1. ZnInGaO4 (zinc indium gallium oxide) (space group R3m, no. 160), W on the Zn site (W_Zn), ordered structure, +4 charge state, defect concentration 1×10²⁰ cm⁻³, electron-phonon scattering neglected: r2SCAN + T-matrix and Boltzmann transport (remark: this method missed its lab check on dopants that give free carriers; the real, disordered material conducts heat much less well) ⟨τ_ph-def⁻¹⟩ at 0.5 THz (mass difference only) 0.018 ns⁻¹, ⟨τ_ph-def⁻¹⟩ at 1 THz (mass difference only) 0.38 ns⁻¹, ⟨τ_ph-def⁻¹⟩ at 1.5 THz (mass difference only) 3.4 ns⁻¹, ⟨τ_ph-def⁻¹⟩ at 2 THz (mass difference only) 42 ns⁻¹, ⟨τ_ph-def⁻¹⟩ at 3 THz (mass difference only) 44 ns⁻¹, ⟨τ_ph-def⁻¹⟩ at 4 THz (mass difference only) 44 ns⁻¹
2. ScSi (scandium silicide) (space group Cmcm, no. 63), Sc–vacancy pair on the Si sublattice: RPBE + transition-state theory with r2SCAN vibrations (remark: the same calculation in r2SCAN missed its lab check on diffusion in compounds) log10 D_d ∥ b (defect diffusivity in cm²/s, T = 300 °C) -29.9
3. methylated amorphous SiO2 with 2.8 Si-CH3/nm² and 1.4 OH/nm² (model of SiOCH), reaction O-H* + Ru(C6H6)(chd) → O-Ru(chd)(C6H6·H)* (Ru(C6H6)(chd) = (benzene)(1,3-cyclohexadiene)ruthenium), at a gas pressure of 10 Pa, in a 1.45 nm² simulation cell: transition-state theory on rev-vdW-DF2//r2SCAN+rVV10 (remark: this method missed its lab check on sticking probabilities; a higher saddle may lie on the way; a lower path may exist; one patch of a glass that a learned potential made; the slab may have a lower form; with estimated vibrations) log10 of the surface reaction rate constant relative to the adsorbed state, k in s⁻¹, T = 250 °C -1.8
4. atomic Si(ads) on the Si-terminated (101) plane of MnP-type NiSi, terminating atoms displaced, lowest energy found at the periodicity of the truncated bulk: r2SCAN (remark: not checked against measurements; this form of the face wouldn't be stable in equilibrium) jump attempt frequency along [010] in Vineyard's harmonic transition state theory 1.4 THz, imaginary frequency at the top of the migration barrier along [010], given as a positive number 1.4 THz
5. amorphous In-Ga-Zn oxide (In:Ga:Zn = 2:1:2), O atom (neighbours Ga at 1.85 Å (which has 4 O), Zn at 1.91 Å (4 O), Zn at 2.05 Å (5 O), Zn at 2.08 Å (5 O)), defect-free, quenched sample 3, 1 eV broadening, energy scale calibrated to ZnO's measured peak: r2SCAN with half a core hole (remark: such values missed their lab check; a learned potential made the glass) O K-edge XANES onset energy at σ = 0.25 Mb 533.02 eV, center of gravity of the O K-edge absorption from 528 to 548 eV 539.02 eV, position of the 1st of 2 absorption peaks at the O K edge 535.5 eV, energy position of oxygen K-edge XANES peak 2 of 2 542.1 eV
6. gas-phase dissociative electron attachment e⁻ + AlMe2(vinyl) → AlMe(vinyl)⁻ + CH3: r2SCAN-D4//ωB97X-D3(BJ) (remark: not checked against measurements) thermochemical reaction threshold ΔE(0 K) 2.43 eV
7. reaction Mo(PhEt)* → Mo(cyclo[C(CHCH3)CHCHCHCHCH])* + H* on Mo(111), PhEt: ethylbenzene: optB88-vdW//rev-vdW-DF2 (remark: this method puts whole depositions too far uphill) Δ_rE for separately adsorbed species -0.24 eV
8. surface reaction Ni(TMEDA)Cl2(ads) + AlH(CH3)2(ads) → Ni(TMEDA)Cl(ads) + AlH(CH3)2Cl(ads) on NiAl(110) with Al/Ni termination, tmeda: tetramethylethylenediamine: RPBE//rev-vdW-DF2 (remark: only an estimate, as no saddle converged; further bonds break past the saddle) E_TS − E_IS, with the reactants adsorbed separately as the initial state 0.68 eV
9. gaseous FeI, name: iron monoiodide: r2SCAN-D4//ωB97X-D3(BJ) (remark: not checked against measurements; a ground state's spin is unsure) IE_v 7.68 eV, adiabatic ionization energy 7.57 eV, EA_ad 1.83 eV
10. silicon (100)-(2×1) with a single hydrogen on each dimer atom, etch step (*Si)2(*SiH)SiH + HCl(g) → (*Si)2(*SiH)SiCl + H2(g) (HCl replacing H), surface unit cell of 1.18 nm²: ωB97M-V//r2SCAN+rVV10 with a CCSD(T) cluster correction (remark: not checked against measurements) E_ads before reaction (negative = bound) -0.18 eV, E_rxn, isolated reactants to isolated products -0.77 eV, reaction energy with products still adsorbed, relative to the separated reactants -0.83 eV, desorption energy of the volatile product 0.05 eV
11. HfO2 (hafnium oxide) (space group Pca2_1, no. 29), C on the O site (C_O), charge +1, spin 1/2, on the O site with 4 Hf at a mean 2.18 Å, about C1 symmetry, nucleus: O with 3 Hf at 2.04 to 2.15 Å, 2.72 Å from the atom with the most spin: DD-PBE0 on HSE06 geometries (remark: the electron may be partly the host's own) ¹⁷O isotropic hyperfine coupling constant -9.96 MHz, ¹⁷O anisotropic HFCC A_aniso (A∥ = A_iso + 2A_aniso) -5.30 MHz, quadrupolar coupling constant χ of oxygen-17 1.63 MHz, integrated spin magnetization in the atom's Voronoi volume 0.036 electrons
12. elementary step CH3CH* + * → CH2CH* + H* on Al3Ta(110) with Al termination: harmonic transition-state theory on optB88-vdW//rev-vdW-DF2 (remark: the same calculation in rev-vdW-DF2 missed its lab check on barriers) base-10 logarithm of the forward reaction rate constant in s⁻¹ at 200 °C 0.3, base-10 logarithm of the forward reaction rate constant in s⁻¹ at 300 °C 2.5, base-10 logarithm of the forward reaction rate constant in s⁻¹ at 400 °C 4.0, log10 k_b (s⁻¹ per site, unit coverages) at 300 °C 7.9